Relaxed structures from a DFT study of these cases:
- a Si vacancy with added 2 H near the interface of Si4O5N2 on Si(001)
- a Si vacancy near the interface of Si4O5N2 on Si(001)

They can include metastable forms and reference structures, such as a clean host or a free molecule. Learned potentials proposed many of the starting structures, and made any amorphous part.

A periodic cell (H8N22O54Si153, charge -2), relaxed in r2SCAN:
237
Lattice="11.5491 0 0 0 11.5491 0 -0.5436 -0.5228 28.8671" pbc="T T T"
O 10.916 7.284 0.127
O 0.404 11.347 0.292
O 3.306 11.318 0.315
Si 10.309 11.41 0.503
Si 9.306 3.835 0.558
O 5.147 6.021 0.586
Si 4.575 7.533 0.646
Si 4.949 11.245 0.622
Si 2.197 3.562 0.654
Si 5.19 3.281 0.822
Si 9.479 7.443 0.983
Si 2.276 7.59 1.019
Si 1.852 11.351 1.121
Si 9.568 1.785 1.809
O 5.565 8.073 1.82
Si 5.474 5.232 2.033
Si 1.798 5.525 2.026
Si 9.561 9.571 1.961
Si 5.486 1.454 2.128
Si 1.844 1.828 2.233
Si 9.386 5.513 2.215
Si 5.541 9.66 2.284
Si 1.824 9.426 2.386
Si 7.585 1.722 3.26
Si 11.358 1.857 3.415
Si 7.396 5.602 3.409
Si 11.405 5.558 3.431
Si 7.62 9.649 3.39
Si 3.657 5.556 3.509
Si 11.343 9.455 3.524
Si 3.704 1.722 3.635
Si 3.7 9.564 3.743
Si 7.495 3.652 4.738
Si 7.501 7.605 4.708
Si 7.583 -0.066 4.821
Si 11.357 7.497 4.822
Si 11.363 11.451 4.799
Si 3.705 3.685 4.925
Si 11.378 3.701 4.868
Si 3.704 7.51 4.881
Si 3.652 11.445 5.061
Si 9.405 7.533 6.145
Si 9.468 -0.102 6.207
Si 1.75 3.683 6.247
Si 5.648 3.677 6.234
Si 9.41 3.704 6.173
Si 1.741 7.533 6.195
Si 5.645 7.555 6.195
Si 5.665 11.431 6.243
Si 1.677 -0.114 6.265
Si 1.714 9.473 7.545
Si 9.44 9.479 7.52
Si 1.733 1.782 7.628
Si 5.633 1.776 7.622
Si 9.436 1.801 7.587
Si 1.746 5.63 7.59
Si 5.649 5.632 7.575
Si 9.415 5.634 7.554
Si 5.624 9.48 7.568
Si 3.695 5.644 8.94
Si 11.352 5.64 8.935
Si 3.654 9.497 8.886
Si 7.542 9.484 8.937
Si 11.358 9.483 8.908
Si 3.686 1.768 8.956
Si 7.533 1.776 8.999
Si 11.356 1.785 8.95
Si 7.535 5.641 8.976
Si -0.183 -0.153 10.299
Si 3.67 -0.168 10.306
Si -0.189 3.694 10.288
Si 3.677 3.701 10.304
Si 7.52 3.713 10.334
Si -0.179 7.594 10.29
Si 3.652 7.607 10.286
Si 7.546 7.584 10.326
Si 7.534 -0.172 10.355
Si 1.731 3.69 11.648
Si 5.579 7.667 11.639
Si 1.747 -0.152 11.671
Si 5.573 -0.179 11.703
Si 9.479 -0.188 11.706
Si 5.587 3.733 11.692
Si 9.459 3.681 11.655
Si 1.734 7.577 11.683
Si 9.48 7.596 11.681
Si 9.576 5.628 12.938
Si 5.52 5.75 12.945
Si 1.737 1.773 13.046
Si 5.577 1.762 13.025
Si 9.447 1.752 13.028
Si 1.661 5.601 12.992
Si 1.75 9.51 13.081
Si 9.511 9.475 13.143
Si 5.619 9.5 13.171
Si 7.563 5.804 14.058
Si 3.586 5.703 14.328
Si -0.2 1.724 14.412
Si 7.504 1.721 14.379
Si 3.677 1.836 14.418
Si -0.178 5.712 14.472
Si -0.112 9.331 14.538
Si 3.652 9.475 14.512
Si 7.599 9.589 14.544
Si 7.34 3.862 15.268
Si 7.821 7.531 15.63
Si 3.652 3.822 15.736
Si 2.994 7.527 15.711
Si -0.209 -0.215 15.776
Si 3.707 -0.079 15.792
Si -0.272 3.629 15.757
Si 7.623 -0.024 16.056
Si 0.533 7.686 16.214
Si 9.093 3.869 16.712
Si 5.673 4.516 16.773
Si 9.854 7.109 16.785
Si 5.935 6.889 16.859
Si 1.715 0.21 16.989
H 1.706 1.706 16.968
Si 1.695 4.113 17.029
H 3.454 7.394 17.114
Si 5.562 -0.019 17.272
N 9.37 5.441 17.346
H 1.573 5.581 17.276
Si 9.677 -0.071 17.483
O 8.316 2.804 17.792
O 1.039 8.301 17.822
O 5.326 10.13 18.156
O 6.028 3.965 18.329
N 5.633 1.35 18.422
O 2.045 3.521 18.524
O 6.324 6.911 18.485
N 9.805 7.574 18.508
O 9.482 10.185 18.46
O 10.209 1.079 18.57
Si 6.893 2.617 18.583
Si 9.636 5.936 18.923
Si 1.796 -0.017 19.321
Si 1.594 8.469 19.322
O 3.238 8.71 19.31
O 11.011 5.239 19.444
Si 9.382 8.9 19.446
Si 4.33 9.912 19.44
N 3.517 -0.102 19.591
Si 4.52 1.301 19.78
Si 7.119 7.019 19.866
N 1.008 1.483 19.993
Si 1.917 3.01 20.04
N 7.782 8.623 20.014
N 1.086 10.052 19.974
Si 10.834 1.317 20.06
O 7.383 2.303 20.095
N 8.428 5.846 20.112
O 1.205 7.115 20.275
N 3.469 2.498 20.606
Si 0.404 5.699 20.672
O 5.319 9.609 20.702
O 7.488 -0.347 20.766
O 10.331 9.05 20.815
O 10.121 2.519 20.895
O 1.353 4.341 20.907
H 6.12 6.815 20.921
O 10.556 0.025 20.992
Si 6.923 9.698 21.003
Si 7.027 1.153 21.201
Si -0.129 10.218 21.168
N 5.351 1.118 21.34
Si 9.008 5.626 21.7
N 10.757 5.889 21.97
H 2.902 0.478 22.108
Si 3.872 1.575 22.071
Si 9.227 2.657 22.255
O 8.623 4.153 22.261
O 7.981 1.619 22.427
O 8.105 6.691 22.541
O 7.2 9.252 22.562
O 0.571 10.366 22.649
Si 7.201 7.8 23.277
O 5.625 7.365 23.366
O 3.947 2.029 23.645
O 10.148 2.421 23.558
H 1.361 4.865 23.648
Si 10.964 6.176 23.658
O 10.792 7.762 24.024
Si 1.016 10.88 24.139
H 7.059 4.405 24.298
N 0.858 5.475 24.279
O 3.222 8.071 24.332
O 2.52 -0.083 24.385
O 9.664 5.552 24.434
O 0.057 0.539 24.614
Si 4.701 7.491 24.683
Si 3.585 1.031 24.913
Si 10.488 1.653 24.928
N 7.826 7.755 24.883
N 7.111 4.955 25.144
N 0.88 9.475 25.111
Si 8.388 6.095 25.279
Si 10.904 8.75 25.308
O 4.92 0.264 25.421
O 4.592 6.014 25.385
O 9.787 9.909 25.422
Si 2.193 8.491 25.537
O 9.216 0.914 25.611
N 5.373 8.613 25.805
Si 1.345 5.541 25.935
O 11.016 2.767 25.965
Si 7.056 8.827 26.007
N 7.273 10.55 26.016
O 3.036 1.94 26.135
Si 5.741 5.135 26.157
O 1.818 7.064 26.217
Si 8.903 11.006 26.242
O 2.473 4.457 26.365
O 2.958 9.371 26.646
Si 5.934 -0.087 26.653
O 10.886 7.898 26.679
N 5.102 3.663 26.783
N 8.867 6.157 26.909
Si 3.403 3.284 27.003
N 0 5.244 26.975
Si 4.454 9.094 27.163
O 6.492 1.291 27.303
Si -0.395 3.607 27.331
O 6.3 6.02 27.41
Si 10.457 6.501 27.391
O 7.453 8.373 27.524
O 9.229 10.992 27.834
Si 6.076 2.746 27.928
Si 7.633 6.79 27.927
N 5.1 10.529 27.875
O 0.718 2.836 28.201
O 4.377 7.876 28.204
O 9.878 3.591 28.288
O 7.43 3.44 28.474
H 1.208 7.311 28.532
N 3.188 2.993 28.718

A periodic cell (H8N22O54Si153, charge -2), relaxed in r2SCAN:
237
Lattice="11.5491 0 0 0 11.5491 0 -0.5436 -0.5228 28.8671" pbc="T T T"
O 10.904 7.299 0.159
O 0.393 11.347 0.284
O 3.302 11.321 0.313
Si 10.297 11.42 0.488
Si 2.193 3.556 0.631
Si 9.294 3.847 0.577
O 5.146 6.025 0.583
Si 4.569 7.536 0.645
Si 4.946 11.252 0.62
Si 5.198 3.286 0.818
Si 9.46 7.451 1
Si 2.269 7.588 1.005
Si 1.843 11.349 1.109
Si 9.558 1.788 1.806
O 5.558 8.075 1.822
Si 5.466 5.237 2.032
Si 1.785 5.522 2.002
Si 9.547 9.583 1.955
Si 5.485 1.458 2.124
Si 1.833 1.827 2.214
Si 9.363 5.521 2.229
Si 5.533 9.664 2.283
Si 1.816 9.422 2.37
Si 7.581 1.72 3.259
Si 11.353 1.855 3.402
Si 7.38 5.606 3.419
Si 11.399 5.557 3.415
Si 7.614 9.653 3.39
Si 3.638 5.558 3.492
Si 11.337 9.453 3.506
Si 3.692 1.723 3.617
Si 3.686 9.564 3.732
Si 7.494 3.649 4.732
Si 7.496 7.609 4.708
Si 7.582 -0.065 4.819
Si 11.38 3.701 4.847
Si 11.355 7.494 4.805
Si 11.364 11.444 4.777
Si 3.694 3.685 4.902
Si 3.693 7.509 4.867
Si 3.64 11.447 5.043
Si 9.411 7.525 6.134
Si 9.481 -0.109 6.19
Si 1.745 3.68 6.23
Si 5.635 3.672 6.207
Si 9.42 3.698 6.154
Si 1.734 7.53 6.185
Si 5.635 7.551 6.181
Si 5.655 11.426 6.22
Si 1.668 11.432 6.251
Si 9.425 5.621 7.539
Si 1.711 9.471 7.535
Si 5.615 9.477 7.548
Si 9.45 9.472 7.505
Si 1.728 1.781 7.609
Si 5.622 1.771 7.587
Si 9.467 1.795 7.564
Si 1.747 5.623 7.576
Si 5.644 5.621 7.55
Si 3.681 1.754 8.925
Si 7.542 1.767 8.92
Si 3.697 5.63 8.922
Si 7.535 5.616 8.941
Si 11.36 5.628 8.93
Si 3.651 9.49 8.874
Si 7.541 9.475 8.9
Si 11.361 9.481 8.906
Si 11.375 1.782 8.963
Si -0.156 -0.163 10.314
Si 3.671 -0.17 10.285
Si 7.534 -0.155 10.277
Si -0.158 3.697 10.309
Si 3.692 3.676 10.273
Si 7.527 3.672 10.277
Si -0.164 7.584 10.279
Si 3.66 7.592 10.264
Si 7.526 7.563 10.273
Si 5.599 -0.172 11.636
Si 9.45 -0.159 11.647
Si 9.446 3.632 11.623
Si 5.608 3.683 11.639
Si 5.586 7.64 11.614
Si 9.457 7.589 11.615
Si 1.782 -0.182 11.7
Si 1.786 3.675 11.664
Si 1.751 7.568 11.678
Si 9.477 5.604 12.849
Si 5.488 5.684 12.878
Si 5.582 1.733 13.002
Si 9.458 1.731 13.05
Si 1.778 5.606 13.005
Si 9.434 9.495 13.029
Si 1.77 1.756 13.063
Si 1.834 9.463 13.117
Si 5.62 9.524 13.084
Si 7.501 5.781 14.029
Si -0.215 5.467 14.26
Si -0.168 1.673 14.435
Si 7.492 1.719 14.38
Si 3.708 1.795 14.436
Si 3.682 5.775 14.412
Si -0.187 9.453 14.355
Si 3.78 9.435 14.548
Si 7.561 9.611 14.492
Si 7.326 3.865 15.277
Si -0.123 7.419 15.497
Si 7.573 7.541 15.588
Si 3.663 3.804 15.71
Si -0.098 -0.264 15.839
Si 3.684 -0.112 15.84
Si -0.294 3.595 15.78
Si 7.627 -0.031 16.046
Si 3.698 7.532 15.992
H 1.225 7.276 16.131
Si 9.068 3.863 16.735
Si 5.637 4.477 16.802
Si 9.528 7.097 16.767
Si 5.779 6.836 16.887
H 1.781 1.846 17.02
Si 1.751 3.334 16.997
Si 1.801 10.777 17.052
Si 5.56 -0.053 17.294
Si 9.711 -0.05 17.446
N 9.321 5.427 17.399
H 1.397 8.506 17.654
O 8.306 2.767 17.771
O 5.367 10.107 18.219
O 6.053 3.961 18.349
N 5.657 1.342 18.424
N 9.743 7.633 18.421
O 1.153 7.893 18.386
O 10.226 1.127 18.512
O 6.288 6.989 18.471
O 9.488 10.242 18.461
Si 6.903 2.599 18.593
O 1.965 3.769 18.579
Si 9.707 6.006 18.938
Si 1.835 -0.083 19.299
Si 9.389 8.946 19.419
O 11.123 5.439 19.481
Si 4.403 9.933 19.542
N 3.558 -0.096 19.606
O 3.387 8.667 19.615
Si 4.538 1.313 19.777
Si 7.133 7.064 19.842
Si 1.771 8.405 19.776
N 1.046 1.496 19.899
Si 10.873 1.34 19.998
Si 1.918 3.039 20.035
N 7.799 8.664 20.012
O 7.414 2.315 20.1
N 8.479 5.917 20.114
N 1.22 10.035 20.205
N 3.483 2.523 20.577
O 7.559 -0.31 20.81
Si 0.452 5.702 20.817
O 1.358 7.099 20.76
O 10.355 9.063 20.778
O 5.4 9.707 20.81
O 10.585 0.039 20.911
O 10.158 2.528 20.868
H 6.152 6.834 20.907
O 1.325 4.289 20.999
Si 7.002 9.738 21.052
Si 7.052 1.18 21.219
Si -0.13 10.241 21.213
N 5.374 1.159 21.341
Si 9.009 5.638 21.711
N 10.74 5.864 22.034
H 2.907 0.508 22.093
Si 3.881 1.603 22.057
Si 9.265 2.667 22.233
O 8.63 4.15 22.234
O 8.011 1.646 22.441
O 8.094 6.67 22.574
O 7.303 9.263 22.597
O 0.411 10.429 22.752
Si 7.223 7.809 23.3
O 5.633 7.418 23.366
O 10.193 2.422 23.537
O 3.947 2.046 23.638
H 1.326 4.817 23.698
Si 10.953 6.162 23.709
O 10.793 7.749 24.073
Si 0.977 10.919 24.202
H 7.072 4.397 24.321
N 0.855 5.467 24.314
O 3.218 8.094 24.339
O 2.499 -0.061 24.377
O 9.657 5.536 24.481
O 0.071 0.592 24.745
Si 4.7 7.515 24.68
Si 3.574 1.047 24.901
Si 10.464 1.691 24.944
N 7.827 7.752 24.912
N 0.871 9.495 25.148
N 7.108 4.956 25.162
Si 8.382 6.093 25.31
Si 10.898 8.762 25.337
O 4.902 0.27 25.418
O 4.594 6.03 25.371
O 9.781 9.926 25.423
Si 2.19 8.512 25.546
O 9.176 0.934 25.581
N 5.372 8.622 25.815
O 10.916 2.833 25.984
Si 1.346 5.56 25.962
Si 7.054 8.833 26.022
N 7.263 10.556 26.016
O 3.03 1.962 26.123
Si 5.732 5.149 26.157
O 1.811 7.087 26.225
Si 8.889 11.027 26.228
O 2.478 4.483 26.394
Si 5.923 -0.079 26.645
O 10.866 7.929 26.721
O 2.959 9.39 26.654
N 5.098 3.677 26.785
N 8.862 6.162 26.941
Si 3.402 3.294 27.004
N 0.004 5.275 27.009
Si 4.453 9.104 27.168
O 6.481 1.3 27.293
Si -0.407 3.64 27.353
O 6.288 6.037 27.411
Si 10.45 6.523 27.421
O 7.446 8.387 27.544
O 9.222 11.027 27.821
Si 6.082 2.758 27.918
Si 7.619 6.801 27.943
N 5.099 10.539 27.878
O 0.733 2.836 28.161
O 4.371 7.887 28.21
O 7.451 3.438 28.445
O 9.918 3.637 28.376
H 1.206 7.32 28.519
N 3.193 2.988 28.718

A periodic cell (H8N22O54Si153, charge -1, net moment 1 μB), relaxed in r2SCAN:
237
Lattice="11.5491 0 0 0 11.5491 0 -0.5436 -0.5228 28.8671" pbc="T T T"
O 10.906 7.3 0.161
O 0.392 11.348 0.289
O 3.302 11.323 0.317
Si 10.297 11.421 0.49
Si 2.193 3.556 0.636
Si 9.295 3.848 0.577
O 5.148 6.024 0.586
Si 4.57 7.535 0.647
Si 4.945 11.252 0.622
Si 5.2 3.286 0.82
Si 9.461 7.45 1.002
Si 2.269 7.587 1.006
Si 1.842 11.349 1.112
Si 9.557 1.788 1.808
O 5.554 8.072 1.83
Si 5.467 5.237 2.034
Si 1.785 5.522 2.006
Si 9.546 9.582 1.955
Si 5.484 1.458 2.127
Si 1.832 1.827 2.218
Si 9.365 5.521 2.231
Si 5.53 9.662 2.284
Si 1.813 9.421 2.371
Si 7.58 1.718 3.261
Si 11.351 1.855 3.405
Si 7.38 5.606 3.42
Si 11.399 5.556 3.418
Si 7.612 9.652 3.389
Si 3.639 5.556 3.494
Si 11.334 9.453 3.507
Si 3.691 1.722 3.619
Si 3.683 9.562 3.733
Si 7.493 3.647 4.732
Si 7.493 7.608 4.706
Si 7.579 -0.067 4.819
Si 11.353 7.494 4.805
Si 11.36 11.444 4.78
Si 3.692 3.683 4.904
Si 11.377 3.701 4.85
Si 3.691 7.507 4.866
Si 3.636 11.445 5.043
Si 9.407 7.525 6.132
Si 9.475 -0.11 6.193
Si 1.742 3.679 6.231
Si 5.635 3.669 6.207
Si 9.416 3.697 6.156
Si 1.731 7.528 6.183
Si 5.632 7.549 6.179
Si 5.65 11.422 6.217
Si 1.665 11.431 6.251
Si 5.642 5.62 7.549
Si 9.419 5.622 7.539
Si 1.708 9.468 7.532
Si 5.609 9.474 7.545
Si 9.445 9.469 7.506
Si 1.724 1.778 7.609
Si 5.616 1.767 7.585
Si 9.458 1.795 7.568
Si 1.743 5.622 7.576
Si 3.676 1.753 8.923
Si 7.531 1.765 8.925
Si 3.694 5.629 8.918
Si 7.53 5.618 8.942
Si 11.355 5.627 8.928
Si 3.646 9.487 8.871
Si 7.533 9.471 8.897
Si 11.358 9.477 8.902
Si 11.369 1.778 8.961
Si -0.162 -0.168 10.309
Si 3.666 -0.172 10.279
Si 7.527 -0.162 10.278
Si -0.167 3.694 10.302
Si 3.684 3.676 10.269
Si 7.51 3.675 10.277
Si -0.171 7.581 10.277
Si 3.657 7.589 10.261
Si 7.519 7.565 10.275
Si 5.591 -0.173 11.633
Si 9.446 -0.167 11.645
Si 9.433 3.628 11.609
Si 5.592 3.696 11.647
Si 5.578 7.639 11.62
Si 9.453 7.589 11.616
Si 1.777 -0.187 11.692
Si 1.776 3.672 11.657
Si 1.747 7.558 11.671
Si 9.457 5.594 12.833
Si 5.472 5.694 12.901
Si 5.582 1.736 12.991
Si 9.44 1.73 13.035
Si 1.761 5.597 13.003
Si 9.433 9.493 13.038
Si 1.762 1.748 13.053
Si 1.838 9.456 13.105
Si 5.621 9.526 13.086
Si 7.495 5.78 14.033
Si -0.239 5.445 14.24
Si -0.174 9.425 14.349
Si -0.185 1.672 14.413
Si 7.486 1.722 14.377
Si 3.706 1.798 14.415
Si 3.649 5.77 14.428
Si 3.773 9.411 14.547
Si 7.559 9.613 14.498
Si 7.322 3.864 15.277
Si -0.16 7.387 15.483
Si 7.565 7.542 15.589
Si 3.664 3.789 15.717
Si -0.159 -0.268 15.811
Si 3.739 -0.116 15.807
Si 11.234 3.582 15.777
Si 7.624 -0.022 16.048
Si 3.684 7.536 16.03
H 1.175 7.201 16.104
Si 9.055 3.862 16.741
Si 5.638 4.475 16.808
Si 9.511 7.094 16.777
Si 5.78 6.839 16.902
H 1.756 1.805 16.997
Si 1.736 3.328 16.982
Si 1.785 11.185 17.045
Si 5.576 -0.04 17.309
N 9.302 5.426 17.404
Si 9.69 -0.047 17.463
H 1.93 7.901 17.578
O 8.306 2.76 17.776
O 5.367 10.122 18.226
O 1.226 8.065 18.25
N 5.653 1.353 18.432
O 6.056 3.968 18.355
N 9.757 7.632 18.427
O 10.242 1.121 18.519
O 6.294 6.987 18.48
O 9.472 10.241 18.466
Si 6.904 2.606 18.604
O 1.957 3.732 18.566
Si 9.698 6.002 18.943
Si 1.841 -0.051 19.37
Si 9.383 8.941 19.425
O 11.117 5.428 19.468
N 3.561 -0.085 19.618
O 3.389 8.687 19.599
Si 4.414 9.946 19.555
Si 1.769 8.438 19.715
Si 4.543 1.33 19.793
N 1.042 1.499 19.932
Si 7.129 7.062 19.859
Si 10.863 1.34 20.018
Si 1.921 3.049 20.046
N 7.795 8.664 20.019
O 7.415 2.319 20.108
N 8.476 5.918 20.119
N 1.196 10.051 20.172
N 3.483 2.532 20.586
O 1.329 7.13 20.677
O 7.558 -0.304 20.813
Si 0.444 5.719 20.801
O 10.356 9.061 20.777
O 5.402 9.713 20.82
O 10.574 0.038 20.925
O 10.153 2.533 20.874
H 6.14 6.833 20.915
O 1.334 4.314 20.983
Si 7.007 9.742 21.066
Si 7.055 1.186 21.231
Si -0.137 10.24 21.22
N 5.375 1.17 21.349
Si 9.011 5.647 21.719
N 10.746 5.878 22.027
H 2.91 0.52 22.098
Si 3.885 1.614 22.075
Si 9.265 2.677 22.248
O 8.632 4.16 22.237
O 8.012 1.654 22.45
O 8.096 6.687 22.566
O 7.309 9.272 22.606
O 0.44 10.423 22.739
Si 7.226 7.816 23.311
O 5.637 7.428 23.368
O 10.198 2.432 23.542
O 3.95 2.053 23.65
H 1.306 4.794 23.709
Si 10.958 6.17 23.71
O 10.799 7.757 24.07
Si 0.986 10.918 24.203
H 7.074 4.395 24.324
N 0.858 5.472 24.311
O 3.221 8.097 24.34
O 2.505 -0.057 24.375
O 9.655 5.543 24.469
O 0.071 0.59 24.725
Si 4.703 7.517 24.684
Si 3.577 1.047 24.913
Si 10.469 1.692 24.948
N 7.832 7.754 24.918
N 0.874 9.496 25.147
N 7.11 4.957 25.163
Si 8.385 6.093 25.313
Si 10.9 8.765 25.341
O 4.907 0.272 25.422
O 4.597 6.031 25.37
O 9.785 9.929 25.424
Si 2.194 8.513 25.548
O 9.181 0.935 25.581
N 5.375 8.623 25.82
O 10.929 2.83 25.986
Si 1.348 5.561 25.963
Si 7.056 8.835 26.03
N 7.266 10.557 26.019
O 3.029 1.961 26.132
Si 5.733 5.15 26.159
O 1.811 7.088 26.224
Si 8.892 11.029 26.23
O 2.479 4.482 26.393
Si 5.927 -0.078 26.651
O 10.869 7.928 26.721
O 2.961 9.391 26.656
N 5.099 3.678 26.787
N 8.865 6.16 26.942
Si 3.403 3.296 27.009
N 0.006 5.274 27.011
Si 4.454 9.105 27.172
O 6.485 1.301 27.297
Si -0.403 3.639 27.356
O 6.29 6.038 27.412
Si 10.453 6.523 27.424
O 7.45 8.386 27.55
O 9.224 11.029 27.823
Si 6.083 2.759 27.92
Si 7.622 6.8 27.945
N 5.101 10.54 27.881
O 0.734 2.835 28.167
O 4.372 7.888 28.215
O 9.918 3.634 28.375
O 7.45 3.443 28.451
H 1.207 7.315 28.52
N 3.194 2.99 28.723

A periodic cell (H8N22O54Si153), relaxed in r2SCAN:
237
Lattice="11.5491 0 0 0 11.5491 0 -0.5436 -0.5228 28.8671" pbc="T T T"
O 10.92 7.286 0.105
O 3.315 11.328 0.33
O 0.414 11.358 0.311
Si 9.311 3.831 0.537
Si 10.318 11.409 0.504
O 5.158 6.035 0.6
Si 4.959 11.256 0.62
Si 2.196 3.575 0.667
Si 4.588 7.549 0.658
Si 5.182 3.289 0.822
Si 9.49 7.448 0.97
Si 2.291 7.607 1.03
Si 1.862 11.364 1.135
Si 9.581 1.791 1.81
O 5.573 8.086 1.841
Si 5.486 5.24 2.039
Si 1.82 5.543 2.042
Si 9.58 9.572 1.966
Si 5.497 1.466 2.138
Si 9.413 5.516 2.2
Si 1.861 1.839 2.252
Si 5.559 9.677 2.291
Si 1.846 9.441 2.404
Si 7.601 1.733 3.271
Si 11.371 1.869 3.422
Si 7.423 5.608 3.407
Si 11.423 5.572 3.433
Si 7.642 9.662 3.402
Si 3.679 5.575 3.526
Si 11.362 9.467 3.531
Si 3.723 1.735 3.653
Si 3.723 9.589 3.764
Si 7.525 3.665 4.749
Si 7.527 7.614 4.713
Si 7.609 -0.051 4.839
Si 11.385 -0.086 4.805
Si 11.38 7.51 4.827
Si 3.731 3.701 4.941
Si 11.402 3.718 4.869
Si 3.73 7.531 4.895
Si 3.679 -0.081 5.091
Si 9.503 -0.086 6.223
Si 5.679 3.694 6.249
Si 9.445 3.722 6.181
Si 9.435 7.55 6.154
Si 1.761 7.552 6.203
Si 5.675 7.573 6.208
Si 1.693 -0.09 6.282
Si 5.698 -0.09 6.275
Si 1.769 3.704 6.255
Si 9.476 9.493 7.539
Si 1.75 1.811 7.645
Si 9.492 1.822 7.6
Si 1.773 5.651 7.6
Si 5.684 5.651 7.59
Si 9.454 5.651 7.563
Si 1.734 9.492 7.558
Si 5.657 9.497 7.589
Si 5.677 1.808 7.664
Si 3.723 5.662 8.946
Si -0.16 9.505 8.94
Si 3.674 9.517 8.894
Si -0.155 1.816 9.003
Si 3.7 1.797 8.968
Si 7.61 1.815 9.019
Si -0.163 5.663 8.957
Si 7.579 5.662 8.984
Si 7.581 9.502 8.956
Si -0.142 -0.135 10.345
Si 3.677 -0.144 10.305
Si -0.141 3.742 10.342
Si 3.703 3.728 10.32
Si -0.136 7.61 10.32
Si 3.683 7.623 10.287
Si 7.589 7.593 10.344
Si 7.584 -0.139 10.355
Si 7.608 3.758 10.365
Si 5.601 -0.126 11.649
Si 5.611 7.664 11.633
Si 1.787 -0.141 11.729
Si 9.51 -0.144 11.743
Si 1.778 3.727 11.712
Si 5.643 3.723 11.657
Si 1.781 7.587 11.712
Si 9.527 7.633 11.716
Si 9.532 3.771 11.752
Si 5.578 5.709 12.901
Si 5.578 1.781 13.016
Si 1.757 1.799 13.091
Si 9.45 1.805 13.062
Si 1.782 5.65 13.083
Si 9.661 5.739 13.084
Si 1.827 9.49 13.131
Si 5.682 9.56 13.074
Si 9.535 9.502 13.179
Si 7.571 5.822 14.079
Si 7.484 1.736 14.382
Si -0.201 1.768 14.436
Si 3.695 1.844 14.448
Si 3.73 5.643 14.389
Si 3.796 9.493 14.466
Si 7.58 9.654 14.526
Si -0.063 9.453 14.573
Si 0.001 5.696 14.652
Si 7.24 3.874 15.241
Si 7.539 7.594 15.614
Si -0.216 -0.133 15.835
Si 3.752 -0.096 15.759
Si 11.109 3.634 15.838
Si 3.889 7.532 15.785
Si 3.63 3.76 15.873
Si 7.61 0 16.063
Si 0.039 7.7 16.193
H 2.678 7.454 16.62
Si 8.924 3.864 16.712
Si 5.629 4.458 16.818
Si 9.438 7.137 16.853
Si 1.772 0.205 16.95
H 1.911 1.693 17.023
Si 5.806 6.801 16.955
O 0.51 3.629 17.177
Si 5.55 -0.041 17.276
N 9.128 5.448 17.364
Si 9.626 -0.074 17.512
O 0.877 8.112 17.636
Si 2.046 3.966 17.659
O 8.234 2.746 17.774
H 2.144 5.44 17.924
O 5.284 10.085 18.112
N 5.598 1.31 18.43
O 6.01 3.942 18.367
O 6.162 6.963 18.547
N 9.65 7.564 18.536
O 9.392 10.165 18.457
O 10.133 1.078 18.581
Si 6.844 2.57 18.618
Si 9.505 5.91 18.941
O 3.121 8.685 19.086
Si 1.476 8.413 19.159
Si 1.76 -0.051 19.25
O 10.892 5.224 19.396
Si 4.248 9.852 19.369
Si 9.274 8.906 19.485
N 3.469 -0.154 19.571
Si 4.486 1.239 19.79
N 0.988 9.998 19.82
N 0.998 1.489 19.865
Si 1.956 3.017 19.877
Si 7.016 7.003 19.925
Si 10.826 1.328 20.044
N 7.685 8.603 20.045
O 7.343 2.265 20.118
N 8.314 5.816 20.131
O 1.1 7.102 20.138
N 3.462 2.482 20.546
Si 0.327 5.676 20.597
O 1.327 4.346 20.735
O 5.205 9.53 20.651
O 10.267 9.05 20.809
O 7.392 11.163 20.764
O 10.11 2.508 20.903
O 10.591 0.022 20.967
H 6.018 6.787 20.972
Si 6.801 9.673 21.02
Si -0.14 10.185 21.12
Si 6.978 1.119 21.231
N 5.296 1.075 21.356
Si 8.95 5.607 21.713
N 10.719 5.865 21.93
H 2.803 0.529 22.078
Si 3.817 1.585 22.065
Si 9.202 2.638 22.264
O 8.575 4.127 22.253
O 7.967 1.578 22.428
O 8.068 6.704 22.525
O 7.084 9.242 22.573
O 0.634 10.319 22.562
Si 7.152 7.788 23.292
O 5.591 7.316 23.38
O 3.911 2.033 23.634
O 10.117 2.433 23.57
H 1.298 4.804 23.646
Si 10.943 6.17 23.63
O 10.773 7.758 23.98
Si 1.023 10.851 24.08
H 7.031 4.392 24.31
N 0.835 5.468 24.252
O 3.208 8.067 24.328
O 2.517 -0.095 24.36
O 9.63 5.555 24.395
O 0.032 0.505 24.499
Si 4.677 7.479 24.701
Si 3.572 1.023 24.908
Si 10.503 1.63 24.912
N 7.804 7.754 24.88
N 7.086 4.958 25.145
N 0.867 9.462 25.068
Si 8.368 6.091 25.272
Si 10.89 8.739 25.276
O 4.919 0.272 25.405
O 4.563 6.013 25.419
O 9.774 9.896 25.409
Si 2.174 8.481 25.529
O 9.241 0.902 25.622
N 5.356 8.617 25.805
O -0.46 2.716 25.949
Si 1.328 5.526 25.915
Si 7.04 8.831 26.009
N 7.269 10.553 26.017
O 3.027 1.925 26.137
Si 5.724 5.135 26.171
O 1.797 7.049 26.198
Si 8.904 10.994 26.244
O 2.45 4.436 26.347
Si 5.93 -0.079 26.644
O 10.881 7.877 26.64
O 2.931 9.357 26.649
N 5.088 3.66 26.788
N 8.857 6.152 26.898
Si 3.389 3.278 26.998
N -0.018 5.223 26.953
Si 4.434 9.103 27.16
O 6.49 1.296 27.302
Si -0.396 3.58 27.31
O 6.293 6.018 27.421
Si 10.451 6.49 27.369
O 7.446 8.373 27.523
O 9.238 10.971 27.837
Si 6.066 2.746 27.931
Si 7.629 6.791 27.922
N 5.085 10.542 27.865
O 0.692 2.844 28.24
O 9.837 3.542 28.215
O 4.382 7.897 28.22
O 7.402 3.448 28.51
H 1.214 7.323 28.544
N 3.178 2.999 28.721
